LAK on r2SCAN geometries run on β polymorph of Ga2O3 (C2/m) with 6.3×10²⁰ tin atoms per cm³ in place of 1.67% of its gallium atoms, neutral impurity under periodic boundary conditions, site surrounded by 6 O, site-symmetry group m (Cs), cell held at the undoped r2SCAN lattice, without spin-orbit coupling (remark: not checked against measurements) finished: rigid-band EF − E_CBM of the pure host at equal electron concentration = 0.820 eV, g(EF) of the undoped host in the rigid-band model at equal electron concentration = 1.4e+21 per eV per cm³
PBE0-D3(BJ) on r2SCAN+rVV10 geometries run on amorphous SiO2 of ordinary density, built by bond switching, one CO molecule, at one cell's bottleneck, in a ring of 7 Si and 7 O atoms, centred 2.36 Å from the nearest atom of the undisturbed glass, closest contact C to O 2.57 Å (remark: not checked against measurements; the glass is a bond-switching model) finished: permeation barrier (highest point on the lowest-barrier path through the glass, relative to the free gas) = 0.47 eV, diffusion barrier (highest point on the lowest-barrier path through the glass, relative to the lowest-energy site) = 0.75 eV
PBEsol ΔSCF on r2SCAN+rVV10 geometries run on bare rutile TiO2(110), N atom (in C2H6N; bonded to 2 C, and to Ti of the surface) of the adsorbed product of the step SiMe3(NMe2) → SiMe3* + NMe2*, coverage 0.87 per nm² (remark: its lab check passed, but had no case like this; the product may have lower forms) finished: nitrogen 1s ionisation energy referred to the adsorbate-free surface's vacuum level after calibration against a single measured line = 403.60 eV
PBEsol + defect scattering theory run on Ru (P63/mmc), Zr on Ru's site finished: orientationally averaged specific residual resistivity (dilute limit) = 4.43 μΩ cm per at.%
LAK + Boltzmann transport with a constant relaxation time run on Rh5Ga2As (Pbam, #55), after r2SCAN structural relaxation, unit cell with c < a < b (remark: the same calculation in r2SCAN missed its lab check on Hall coefficients for a constant mean free path) finished: ordinary Hall coefficient R0 at 295 K in a weak field parallel to a (negative for electron-like carriers) = 1.71 ×10⁻¹⁰ m³/C, ordinary Hall coefficient R0 at 295 K in a weak field parallel to b (negative for electron-like carriers) = 2.77 ×10⁻¹⁰ m³/C, initial slope dρ_H/dB of the ordinary Hall resistivity at 295 K for B ∥ c (negative if electron-like) = 1.97 ×10⁻¹⁰ m³/C, direction-averaged ordinary low-field Hall coefficient RH at 295 K (negative for electrons) = 2.15 ×10⁻¹⁰ m³/C
RPBE run on migration of Al atoms through the bulk copper lattice (remark: the same calculation in r2SCAN missed its lab check) finished: E(substitutional Al) − E(most stable Al state there) = 0.00 eV, energy of the Al_Cu–V_Cu pair relative to the most stable Al state there = 0.98 eV
LAK on r2SCAN geometries run on low-density a-InGaZnO4 model with ρ = 5.24 g·cm⁻³, Ga atom (bonded to 4 O; 3.58 Å from the defect) at interstitial H (charge -1; as a hydroxyl; nearest metals Zn at 2.7 Å, In at 2.7 Å, Ga at 3.0 Å, Ga at 3.1 Å and In at 3.2 Å) (remark: such values missed their lab check; a learned potential made the glass; metals trap two of the electrons, and in HSE06 such forms are almost never as stable as charge +1; includes a lasting rearrangement of the glass; the sign means little, as η is near 1) finished: nuclear quadrupole coupling constant C_Q of ⁷¹Ga = -17.9 MHz
DFT (r2SCAN) run on amorphous 5:1:6 indium-gallium-zinc oxide, O atom (bonded to 2 In and 2 Zn at 1.91 to 2.32 Å), quenched, defect-free, sample ID 4 (remark: such values missed their lab check; a learned potential made the glass; the sign means little, as η is near 1) finished: ¹⁷O QCC (C_Q) = 2.42 MHz, electric field gradient asymmetry parameter = 0.94
ωB97M-V/SMD//B3LYP-D4 run on first intermediate in the aqueous cleavage of the Si-Ge bond of SiH2(GeH3)-GeH3 (a cluster model of SiGe) by HO2⁻ (keeping its O-O bond), 3 further explicit waters, etchant at 1 mol/L, associative path; at this point: adduct finished: Wiberg bond index of the Si–Ge bond to the leaving group = 0.69, IAO net charge q(Si) of the central atom = 0.61 e, IAO-derived partial atomic charge on the Ge being displaced = -0.04 e, WBI(Si–O, new bond) = 0.42
r2SCAN-D4//ωB97X-D3(BJ) run on reaction RhOI(g) → RhI(g) + O(g) (remark: not checked against measurements) finished: ΔE_diss(0 K) = 4.25 eV
PBEsol on r2SCAN+rVV10 geometries run on anatase-type TiO2 with Ge occupying 1 of the Ti sites in 8 formula units, sp. gr. P-42m, zero applied stress, in the ideal anatase basis with b ≥ a (remark: not checked against measurements) finished: mean Born dynamical charge of titanium in the a direction = 6.31 e, ⟨Z*bb⟩ of Ti = 6.31 e, site-averaged BEC of Ti along c = 5.59 e, mean Born dynamical charge of germanium in the a direction = 4.97 e, ⟨Z*bb⟩ of Ge = 4.97 e, site-averaged BEC of Ge along c = 4.66 e
r2SCAN with semicore states run on amorphous In-Ga oxide (In:Ga = 1:1), O atom (bonded to 2 In and 2 Ga at 1.87 to 2.48 Å), defect-free, quenched sample 1 (remark: such values missed their lab check; a learned potential made the glass) finished: ¹⁷O QCC (C_Q) = -3.22 MHz
ωB97M-V//PBE0-D3(BJ) run on gas-phase reaction Te(iPr)2 + H2O → Te(iPr)(OH) + C3H8 (remark: not checked against measurements) finished: heat of reaction at 298 K (ΔH, negative if exothermic) = 23.4 kJ/mol, reaction Gibbs free energy at 298 K and 1 bar = 15 kJ/mol, reaction Gibbs free energy at 500 K and 1 bar = 8 kJ/mol, reaction Gibbs free energy at 700 K and 1 bar = 2 kJ/mol
r2SCAN+rVV10 run on monolayer MoS2, after adsorbing 2.9 F per nm², 1.40 nm² cell (remark: a rebuilt layer, which a real surface needn't reach; its electronic state is in doubt) finished: mean q_Bader(Mo) before modification, lifted surface Mo bonded to 3 added F atoms = 1.33 e, mean Bader charge of lifted surface Mo bonded to 3 F from the added atoms, after modification = 2.35 e, d_avg of uncleaved molybdenum–sulfur back bonds before the surface is modified (surface Mo subsequently raised and coordinated by 3 added F) = 2.403 angstrom, mean d(Mo–S) of intact back bonds after modification (lifted surface Mo bearing 3 added F) = 2.236 angstrom
r2SCAN+rVV10 run on hydroxylated m-HfO2(-111) (2.3 terminal OH and 2.3 μ-OH per nm²), band of the torsion of OH bonded to Hf (mixed with the bend of OH bonded to Hf; 2 modes per cell) at the reacting site after the step Mo(CO)6 → Mo(CO)5* + CO, 1.3 nm² surface cell (remark: not checked against measurements; the product may have lower forms; less sure, as it couples to atoms that were held) finished: infrared intensity I⊥ (per cell, field perpendicular to the surface plane) = 44 km/mol
scalar-relativistic r2SCAN run on beryllium–magnesium neutral-atom pair in isolation, sign convention: + for a positive Mg end, state: lowest found finished: dipole moment with the atoms 0.05 Å apart = -0.46 D, dipole moment with the atoms 0.07 Å apart = -0.88 D, dipole moment with the atoms 0.1 Å apart = -1.48 D, dipole moment with the atoms 0.125 Å apart = -1.88 D, dipole moment with the atoms 0.15 Å apart = -2.17 D, dipole moment with the atoms 0.2 Å apart = -2.47 D